DFT results

Sn₅C₃Ge₂ (#156), neutral vacancy on the Sn sublattice (site 1 of 5), 30-atom cell by PBEsol => DOS within ~0.4 eV of EF 0.260 states/eV per atom
InNbO₃ (#148), freestanding sheet, 4 layers by HSE06 => calculated Eg (direct) 1.692 eV
Ru₃CoAl₄(100) surface (#139), 4.2 Å film by r2SCAN+rVV10 => net magnetization 0.35 μ_B/atom
PdAg₂(001) surface (#139), 11.8 Å film by r2SCAN+SOC => vacuum work function 4.29 eV
hexagonal pentatitanium trisilicide, substitutional Co on the Si site, 1 in 12 by SOGGA11 => DOS within ~0.4 eV of EF 0.899 states/eV per atom
Rh5Pd (P4/mmm), (110) surface, 7.6 Å film by optPBE-vdW => DOS within ~0.2 eV of EF 1.886 states/eV per atom
Hf₃ZrSe₅Te₃ (#1), substitutional Ti on the Hf site (next to 4 Se and 2 Te), 1 in 6 by LDA (remark: doubtful: it includes the strain energy of another functional's geometry) => energy of substitution 0.54 eV
CuInSn(110) surface (#216), 4.5 Å film by LDA (remark: doubtful: it includes the strain energy of another functional's geometry) => surface energy per unit area 0.92 J m⁻²
Zn₈SSe₇ (#1), substitutional Fe on the Zn site (site 3 of 6), 1 in 24 by r²SCAN => calculated widest gap in the density of states around EF 0.898 eV, calculated occupied-unoccupied gap 0.898 eV
PtAu (#129), neutral vacancy on the Pt sublattice, 36-atom cell by r2SCAN+rVV10 => DOS within ~0.4 eV of EF 0.782 states/eV per atom
Fe3C-type Pt₃Si(001) surface, 13.8 Å film by r2SCAN+SOC => DOS within ~0.2 eV of EF 0.426 states/eV per atom
Mg₂SeIBr (#12) by PET-OMAD-S+D3(BJ) (machine-learned potential) => formation enthalpy -1.47 eV per atom
WMo₄Rh₅ (#123) by HSE06 => bulk elastic modulus 311 GPa
SrTiO3 (P21/m), (100) surface, 16.1 Å film by r²SCAN => mean nearest-neighbor separation 1.950 angstrom, vertical distance between the film's topmost and bottommost nuclei 14.91 angstrom, min. internuclear distance 1.720 angstrom
Al₅GaN₂As₄ (#8) by PET-OMAD-S (machine-learned potential) => transverse wave speed cT in a polycrystalline solid 3.107 km s⁻¹, Debye characteristic temperature from elastic data 392.5 K
CaLaPd₄Ge₂ (#187), substitutional Sn on the Ge site, 1 in 8 by HSE06 => DOS within ~0.4 eV of EF 0.464 states/eV per atom
Y₄ScAg₅(110) surface (#123), 9.9 Å film by HSE06 (remark: doubtful: it includes the strain energy of another functional's geometry) => surface energy per unit area 1.08 J m⁻²
Sc₃ZnN (#63) by r²SCAN => DOS within ~0.2 eV of EF 0.868 states/eV per atom
Ca₂LaIn₉ (#123), substitutional Cd on the In site (site 4 of 4), 1 in 18 by PBEsol => energy of substitution 0.19 eV
Hf₆NbC₇ (#166), neutral vacancy on the C sublattice (site 4 of 4), 42-atom cell by r²SCAN => average outward displacement of the defect's nearest neighbors 0.100 angstrom, max. displacement of host atoms 0.100 angstrom
MnFeAs(110) surface (#216), 9.6 Å film by PBEsol (remark: doubtful) => surface energy per unit area 1.89 J m⁻²
Fe₆CoNi₅ (#123), substitutional Ir on the Co site, 1 in 4 by PET-OMat-S (machine-learned potential) => energy of substitution -0.08 eV
NbW6Mo (P4/mmm), neutral W vacancy (site 2 of 3), 32-atom cell, from the pure elements by N12 (remark: doubtful: it includes the strain energy of another functional's geometry) => E_form 4.81 eV
CoPtCu₄Al (#6) by HSE06 (remark: doubtful: the cell isn't fully relaxed) => DOS within ~0.4 eV of EF 0.284 states/eV per atom, spin polarization near the Fermi level -12.58 %, maximum local spin moment 2.407 Bohr magnetons, formation energy referenced to the R3m phases of Pt₂Cu₄Al and Co₂Cu₄Al -54.22 meV atom⁻¹